ZnTe2O5 [Pbcn] | an independent-particle absorption spectrum (r2SCAN, shifted to HSE06's gap) | Δn(589 nm): 0.080 | RI at 589 nm: 2.21 | calculated absorption onset relative to the band gap: 0.48 eV
β-silver monoiodide | an independent-particle absorption spectrum (r2SCAN+rVV10, shifted to HSE06's gap) | Δn(589 nm): 0.010 | RI at 589 nm: 2.26 | calculated absorption onset relative to the band gap: 0.04 eV; vs measured: size of the birefringence = 0.01 (iodyrite, single crystal, at 589 nm), refractive index = 2.21 (iodargyrite, at 589 nm)
orthorhombic KMoO6As [Fddd] | an independent-particle absorption spectrum (r2SCAN, shifted to HSE06's gap) | Δn(589 nm): 0.138 | RI at 589 nm: 1.86 | calculated absorption onset relative to the band gap: 0.41 eV
tetragonal ReNaO2F4 [P-421m] | an independent-particle absorption spectrum (r2SCAN+rVV10, shifted to HSE06's gap) | Δn(589 nm): 0.025 | RI at 589 nm: 1.75 | calculated absorption onset relative to the band gap: 0.00 eV
monoclinic K3P4F3 [P2/m] | an independent-particle absorption spectrum (r2SCAN+rVV10, shifted to HSE06's gap) | Δn(589 nm): 1.051 | RI at 589 nm: 2.64 | calculated absorption onset relative to the band gap: 0.22 eV
SnTaNF4 [P4] | an independent-particle absorption spectrum (r2SCAN, shifted to HSE06's gap) | Δn(589 nm): 0.441 | RI at 589 nm: 1.96 | calculated absorption onset relative to the band gap: 0.65 eV
monoclinic ZrK2Se3 [C2/m] | an independent-particle absorption spectrum (r2SCAN, shifted to HSE06's gap) | Δn(589 nm): 0.116 | RI at 589 nm: 2.27 | calculated absorption onset relative to the band gap: 0.02 eV
B2S3 [R-3c] | an independent-particle absorption spectrum (r2SCAN, shifted to HSE06's gap) | Δn(589 nm): 0.982 | RI at 589 nm: 2.52 | calculated absorption onset relative to the band gap: 0.14 eV
tetragonal Ti2HgSrO6 [P42/nmc] | an independent-particle absorption spectrum (r2SCAN, shifted to HSE06's gap) | Δn(589 nm): 0.053 | RI at 589 nm: 2.55 | calculated absorption onset relative to the band gap: 0.15 eV
orthorhombic TiMgCa3N4 [Pnna] | an independent-particle absorption spectrum (r2SCAN, shifted to HSE06's gap) | Δn(589 nm): 0.095 | RI at 589 nm: 2.40 | calculated absorption onset relative to the band gap: 0.23 eV
monoclinic K3BAs2 [C2/c] | an independent-particle absorption spectrum (r2SCAN+rVV10, shifted to HSE06's gap) | Δn(589 nm): 1.165 | RI at 589 nm: 2.53 | calculated absorption onset relative to the band gap: 0.52 eV
monoclinic CsBr4Cl [P21/m] | an independent-particle absorption spectrum (r2SCAN+rVV10, shifted to HSE06's gap) | Δn(589 nm): 0.915 | RI at 589 nm: 2.25 | calculated absorption onset relative to the band gap: 0.43 eV
KCuCO3 [P21/m] | an independent-particle absorption spectrum (r2SCAN+rVV10, shifted to HSE06's gap) | Δn(589 nm): 0.297 | RI at 589 nm: 1.84 | calculated absorption onset relative to the band gap: 0.56 eV
monoclinic Sn3S2Br2 [C2/m] | an independent-particle absorption spectrum (r2SCAN+rVV10, shifted to HSE06's gap) | Δn(589 nm): 0.525 | RI at 589 nm: 3.55 | calculated absorption onset relative to the band gap: 0.46 eV
K4TaSe4F [P-43m] | an independent-particle absorption spectrum (r2SCAN, shifted to HSE06's gap) | Δn(589 nm): 0.000 | RI at 589 nm: 2.07 | calculated absorption onset relative to the band gap: 0.13 eV
Cs2Cd(SeO3)2 [R-3m] | an independent-particle absorption spectrum (r2SCAN, shifted to HSE06's gap) | Δn(589 nm): 0.126 | RI at 589 nm: 1.83 | calculated absorption onset relative to the band gap: 0.44 eV